{"formula": "CsMgAlS3", "sg": "C2221", "xc": "r2SCAN+rVV10", "calculated energy gap [eV]": 3.84}